Crystal; Space group; Method; Remark; Formation energy per atom [eV/atom]
CuCo2Pd; #99; DFT (r2SCAN); doubtful: it includes the strain energy of another functional's geometry; 0.04
ordered InP0.25As0.75; #38; PET-OMat-S (machine-learned potential); -; -0.23
NbWMo2Si8; #119; DFT-PBEsol; -; -0.55
Li4SrSe2Br2; #123; SevenNet-0+D3(BJ) (machine-learned potential); -; -1.56
CrNiTe2; #160; DFT-PBE; -; 0.05
InSbSe2Te; #160; PET-OMat-S+D3(BJ) (machine-learned potential); -; -0.31
InGa3Se3S; #156; PBE+D3(BJ); -; -0.56
ordered GaTe0.25Se0.75; #156; r²SCAN+D3(BJ); doubtful: it includes the strain energy of another functional's geometry; -0.59